Simulation summary

r²SCAN run on Hf2Si0.75Ni0.25 in I4/mcm, #140, configurationally random alloy finished: formation energy = -0.64 eV per atom
r2SCAN+rVV10 run on YBr2F in P63/mmc finished: formation energy = -2.94 eV per atom
r²SCAN run on Ce2Ni3AuSn4 in P-4m2, #115 finished: formation energy = -0.55 eV per atom
r²SCAN run on Gd1.25La0.75O3 in Ia-3, #206, configurationally random alloy finished: formation energy = -3.69 eV per atom
r2SCAN+rVV10 run on CdSi0.1Sn0.9As2 in I-42d, #122, configurationally random alloy finished: formation energy = -0.18 eV per atom
r²SCAN run on V0.75Mn0.25B2 in P6/mmm, random alloy finished: formation energy = -0.65 eV per atom
r²SCAN run on MnCN2 in R-3m, #166 finished: formation energy = -0.30 eV per atom
r²SCAN run on YScO3 in Pnma, #62 finished: formation energy = -3.85 eV per atom
r2SCAN+U run on BaCoO2 in P3121 finished: formation energy = -2.09 eV per atom
r²SCAN run on ζ-Cu10Sn3 in P63/m, #176 finished: formation energy = 0.03 eV per atom
r²SCAN run on Ga0.367Al0.633N in P63mc, #186, configurationally random alloy finished: formation energy = -1.27 eV per atom
r²SCAN run on Sc5Ge2.25Sn0.75 in P63/mcm, random alloy finished: formation energy = -0.86 eV per atom
r2SCAN+rVV10 run on Sr2RhCu in R3m, #160 finished: formation energy = -0.18 eV per atom
r2SCAN+rVV10 run on Pb2CeCl8 in C2/m, #12 finished: formation energy = -1.79 eV per atom
r²SCAN run on gadolinium aluminum garnet (Gd3Al5O12) finished: formation energy = -3.52 eV per atom
r2SCAN+rVV10 run on MgIn2Te4 in R-3m, #166 finished: formation energy = -0.59 eV per atom
r²SCAN run on Gd5Ru2O12 in C2/m, #12 finished: formation energy = -2.93 eV per atom
r²SCAN run on MnSc2S4 in Fd-3m finished: formation energy = -1.90 eV per atom
r2SCAN+rVV10 run on Ag0.375Ge0.625S in Pnma, #62, configurationally random alloy finished: formation energy = -0.20 eV per atom
r²SCAN run on inverse perovskite Yb3SnO finished: formation energy = -1.78 eV per atom
r²SCAN run on perovskite CuSeO3 in Pnma finished: formation energy = -0.77 eV per atom; vs expt.: CuSeO3 (phase not stated): formation enthalpy = -386.9 kJ/mol (single crystal, 298.15 K, solution calorimetry)
r²SCAN run on YRh3B2 in P6/mmm, #191 finished: formation energy = -0.77 eV per atom
r²SCAN run on Mo1.5V1.5B2 in P4/mbm, #127, configurationally random alloy finished: formation energy = -0.63 eV per atom
r2SCAN+rVV10 run on Ba7B4S13 in C2/c, #15 finished: formation energy = -1.76 eV per atom